First-principles data

amorphous Ta0.33W0.31Ba0.19Ti0.17O2.285 | r2SCAN+rVV10 (remark: a learned potential made the glass) | mean Born charge (Ba): 2.99 e | mean Born charge (O): -2.10 e | mean Born charge (Ta): 5.66 e | mean Born charge (Ti): 4.67 e | mean Born charge (W): 4.86 e
amorphous Ge17In12Te71 | r2SCAN+rVV10 (remark: a learned potential made the glass) | mean Born charge (Ge): 2.24 e | mean Born charge (In): 2.88 e | mean Born charge (Te): -1.03 e
amorphous Al0.75La0.18Hf0.07O1.535 | r2SCAN+rVV10 (remark: a learned potential made the glass) | mean Born charge (Al): 2.76 e | mean Born charge (Hf): 4.48 e | mean Born charge (La): 3.97 e | mean Born charge (O): -2.03 e
amorphous In57Ga33Al10 oxide | r2SCAN+rVV10 (remark: a learned potential made the glass) | mean Born charge (Al): 2.84 e | mean Born charge (Ga): 2.93 e | mean Born charge (In): 3.25 e | mean Born charge (O): -2.06 e
amorphous Al0.51Si0.2Y0.15La0.14O1.6 | r2SCAN+rVV10 (remark: a learned potential made the glass) | mean Born charge (Al): 2.75 e | mean Born charge (La): 3.94 e | mean Born charge (O): -1.95 e | mean Born charge (Si): 3.14 e | mean Born charge (Y): 3.63 e
amorphous Sn80In12Si8 oxide | r2SCAN+rVV10 (remark: a learned potential made the glass) | mean Born charge (In): 3.41 e | mean Born charge (O): -2.05 e | mean Born charge (Si): 3.42 e | mean Born charge (Sn): 4.11 e
amorphous H48Si30N22 at 2.353 g/cm³ | r2SCAN+rVV10 (remark: a learned potential made the glass; the glass is under strong stress) | mean Born charge (H): -0.48 e | mean Born charge (N): -2.55 e | mean Born charge (Si): 2.63 e
amorphous Al0.89Si0.11OxNy (N/(N+O) = 0.42) | r2SCAN+rVV10 (remark: a learned potential made the glass) | mean Born charge (Al): 2.70 e | mean Born charge (N): -2.29 e | mean Born charge (O): -2.01 e | mean Born charge (Si): 3.00 e
amorphous Hf0.51Al0.34Ti0.15O1.83 | r2SCAN+rVV10 (remark: a learned potential made the glass) | mean Born charge (Al): 3.08 e | mean Born charge (Hf): 4.89 e | mean Born charge (O): -2.30 e | mean Born charge (Ti): 4.56 e
amorphous La0.59Hf0.31Pb0.05Te0.05O1.655 | r2SCAN+rVV10 (remark: a learned potential made the glass) | mean Born charge (Hf): 4.79 e | mean Born charge (La): 4.15 e | mean Born charge (O): -2.57 e | mean Born charge (Pb): 2.75 e | mean Born charge (Te): 3.71 e
amorphous Si0.54La0.4Ti0.06O1.8 | r2SCAN+rVV10 (remark: a learned potential made the glass) | mean Born charge (La): 4.06 e | mean Born charge (O): -2.01 e | mean Born charge (Si): 3.26 e | mean Born charge (Ti): 3.98 e
amorphous Ge16Se75Te9 | r2SCAN+rVV10 (remark: a learned potential made the glass) | mean Born charge (Ge): 2.45 e | mean Born charge (Se): -0.61 e | mean Born charge (Te): 0.63 e
amorphous Sn40Zn29Al18Ga13 oxide | r2SCAN+rVV10 (remark: a learned potential made the glass) | mean Born charge (Al): 2.92 e | mean Born charge (Ga): 2.98 e | mean Born charge (O): -2.01 e | mean Born charge (Sn): 3.98 e | mean Born charge (Zn): 2.17 e
amorphous As11Se58Si23Te8 | r2SCAN+rVV10 (remark: a learned potential made the glass) | mean Born charge (As): 1.33 e | mean Born charge (Se): -1.13 e | mean Born charge (Si): 2.25 e | mean Born charge (Te): -0.13 e
amorphous Si0.66La0.34O1.83 | r2SCAN+rVV10 (remark: a learned potential made the glass) | mean Born charge (La): 3.97 e | mean Born charge (O): -1.91 e | mean Born charge (Si): 3.26 e
amorphous Si74Mg18La8 oxynitride with 27% N | r2SCAN+rVV10 (remark: a learned potential made the glass) | mean Born charge (La): 3.91 e | mean Born charge (Mg): 2.09 e | mean Born charge (N): -2.16 e | mean Born charge (O): -1.85 e | mean Born charge (Si): 3.18 e
amorphous As27S30Se43 | r2SCAN+rVV10 (remark: a learned potential made the glass) | mean Born charge (As): 1.79 e | mean Born charge (S): -0.90 e | mean Born charge (Se): -0.51 e
amorphous Sn0.78Si0.22O2 | r2SCAN+rVV10 (remark: a learned potential made the glass) | mean Born charge (O): -1.94 e | mean Born charge (Si): 3.40 e | mean Born charge (Sn): 4.02 e
amorphous Si0.91Ca0.09OxNy (N/(N+O) = 0.29) | r2SCAN+rVV10 (remark: a learned potential made the glass) | mean Born charge (Ca): 2.36 e | mean Born charge (N): -2.06 e | mean Born charge (O): -1.77 e | mean Born charge (Si): 3.17 e
amorphous Al0.95Sr0.05O1.475 | r2SCAN+rVV10 (remark: a learned potential made the glass) | mean Born charge (Al): 2.76 e | mean Born charge (O): -1.86 e | mean Born charge (Sr): 2.49 e
amorphous Ta0.9Si0.1O2.45 | r2SCAN+rVV10 (remark: a learned potential made the glass) | mean Born charge (O): -2.43 e | mean Born charge (Si): 4.17 e | mean Born charge (Ta): 6.15 e
amorphous Zr0.64Lu0.18La0.13Hf0.05O1.845 | r2SCAN+rVV10 (remark: a learned potential made the glass) | mean Born charge (Hf): 4.74 e | mean Born charge (La): 4.27 e | mean Born charge (Lu): 3.80 e | mean Born charge (O): -2.53 e | mean Born charge (Zr): 5.00 e
amorphous Hf0.52Si0.28La0.14Ti0.06O1.93 | r2SCAN+rVV10 (remark: a learned potential made the glass) | mean Born charge (Hf): 4.81 e | mean Born charge (La): 4.21 e | mean Born charge (O): -2.25 e | mean Born charge (Si): 3.47 e | mean Born charge (Ti): 4.56 e
amorphous Zn0.6Sn0.4O1.4 | r2SCAN+rVV10 (remark: a learned potential made the glass) | mean Born charge (O): -2.08 e | mean Born charge (Sn): 4.01 e | mean Born charge (Zn): 2.17 e
amorphous Si0.75Al0.25OxNy (N/(N+O) = 0.73) | r2SCAN+rVV10 (remark: a learned potential made the glass) | mean Born charge (Al): 2.81 e | mean Born charge (N): -2.35 e | mean Born charge (O): -2.03 e | mean Born charge (Si): 3.22 e
amorphous Al50Si24Zr14Hf12 oxynitride with 9% N | r2SCAN+rVV10 (remark: a learned potential made the glass) | mean Born charge (Al): 2.85 e | mean Born charge (Hf): 4.48 e | mean Born charge (N): -2.37 e | mean Born charge (O): -1.98 e | mean Born charge (Si): 3.30 e | mean Born charge (Zr): 4.51 e
amorphous Al0.54B0.26Si0.2OxNy (N/(N+O) = 0.5) | r2SCAN+rVV10 (remark: a learned potential made the glass) | mean Born charge (Al): 2.77 e | mean Born charge (B): 2.00 e | mean Born charge (N): -2.21 e | mean Born charge (O): -1.93 e | mean Born charge (Si): 3.18 e
amorphous Al0.67Ba0.33O1.335 | r2SCAN+rVV10 (remark: a learned potential made the glass) | mean Born charge (Al): 2.51 e | mean Born charge (Ba): 2.60 e | mean Born charge (O): -1.91 e
amorphous Hf0.54Sc0.25Zr0.21O1.875 | r2SCAN+rVV10 (remark: a learned potential made the glass) | mean Born charge (Hf): 5.01 e | mean Born charge (O): -2.53 e | mean Born charge (Sc): 3.88 e | mean Born charge (Zr): 5.12 e
amorphous Si0.73Al0.27OxNy (N/(N+O) = 0.73) | r2SCAN+rVV10 (remark: a learned potential made the glass) | mean Born charge (Al): 2.82 e | mean Born charge (N): -2.38 e | mean Born charge (O): -2.03 e | mean Born charge (Si): 3.25 e
amorphous Ti10Te90 oxide | r2SCAN+rVV10 (remark: a learned potential made the glass) | mean Born charge (O): -2.24 e | mean Born charge (Te): 4.38 e | mean Born charge (Ti): 5.10 e
amorphous Ga0.79Ge0.21O1.605 | r2SCAN+rVV10 (remark: a learned potential made the glass) | mean Born charge (Ga): 2.97 e | mean Born charge (Ge): 3.49 e | mean Born charge (O): -1.91 e